Crystal & Space group & Case & lab value & Theory & Remark & Result \\
\hline
L12 Pt$_{3}$Fe & - & - & ordered moment = 3.3 μB (for Fe) & r²SCAN & not the ground state & DOS within ~0.2 eV of E$_{F}$ 0.770 states/eV per atom; mean Fermi speed 4.012 10⁵ m/s; degree of spin polarisation around E$_{F}$ -21.28 %; max. atomic spin moment m$_{s}$ 3.520 Bohr magnetons \\
CuGaCr$_{2}$Se$_{6}$ & R3 & [0001] axis strained uniaxially by +0.5% & - & GGA-PBEsol & - & DOS within ~0.2 eV of E$_{F}$ 0.340 states/eV per atom; degree of spin polarisation around E$_{F}$ 54.53 %; max. atomic spin moment m$_{s}$ 2.531 Bohr magnetons; E$_{strain}$ 0.042 meV atom⁻¹; stress along the uniaxial loading direction (positive for tension) 0.191 GPa \\